r2SCAN run on Pt5CuSi (P4/mmm, No. 123) finished: interband ε2 (0.5 eV) = 95, interband ε2 (0.75 eV) = 46, interband ε2 (1 eV) = 35, interband ε2 (1.25 eV) = 29, interband ε2 (1.5 eV) = 26, interband ε2 (2 eV) = 20
r2SCAN+rVV10 run on MoO2(TeO3) (P21/c, No. 14) finished: electron effective mass = 3.00 electron masses
r2SCAN run on SrCu2GeS4 (Pmn21, No. 31) finished: computed least direct gap = 1.58 eV
HSE06 run on PbYInBr6 (P-31c, No. 163) finished: computed least direct gap = 3.77 eV, computed band gap with spin-orbit coupling = 3.07 eV, computed least direct gap with spin-orbit coupling = 3.07 eV
r2SCAN run on Mg3AgAu2 (P4/mmm, No. 123) finished: resistivity times mean free path along worst axis = 10.7 ×10⁻¹⁶ Ω m²
r2SCAN run on YAg8Zn4 (I4/mmm, No. 139) finished: bulk modulus = 100 GPa
r2SCAN+rVV10 run on TlY2CuSe4 (Cmcm, No. 63) finished: mean Bader basin volume (Tl) = 28.6 Å³, mean Bader basin volume (Y) = 15.2 Å³, mean Bader basin volume (Cu) = 14.3 Å³, mean Bader basin volume (Se) = 32.3 Å³
r2SCAN+rVV10 run on YSnTe3 (C2/m) finished: formation energy = -0.89 eV per atom
r2SCAN run on ScAu2Si (Cmcm, No. 63) finished: resistivity times mean free path along worst axis = 25.8 ×10⁻¹⁶ Ω m²
r2SCAN+U run on Li4NiNbO6 (C2, No. 5) finished: computed least direct gap = 1.05 eV
r2SCAN+rVV10 run on RbAgVTe3 (P21/m) finished: electrons per atom (filled shells, Te 5s) = 1.8, band centre from the Fermi level (filled shells, Te 5s) = -11.13 eV, electrons per atom (filled shells, Te 5p) = 4.6, band centre from the Fermi level (filled shells, Te 5p) = -2.59 eV
r2SCAN+U run on Y2V2O7 (P-1, No. 2) finished: hole mass (along [10−1]) = 3.1 m_e, hole mass (at 4° from b) = 8.0 m_e, hole mass (at 25° from [101]) = 42 m_e
r2SCAN run on Rh2CuZn3 (P4/mmm, No. 123) finished: reflectance (450 nm) = 56 %, reflectance (550 nm) = 59 %, reflectance (633 nm) = 59 %, reflectance (650 nm) = 59 %
r2SCAN run on TiVB4 (Immm, No. 71) finished: elastic constant (C44) = 258 GPa, elastic constant (C55) = 255 GPa, elastic constant (C66) = 301 GPa
r2SCAN run on TiNb5Co6 (Immm, No. 71) finished: mean Bader basin volume (Ti) = 10.0 Å³, mean Bader basin volume (Nb) = 14.7 Å³, mean Bader basin volume (Co) = 14.9 Å³
r2SCAN+rVV10 run on Fr2AgPuBr6 (Fm-3m) finished: magnetic moment = 0.50 μB per atom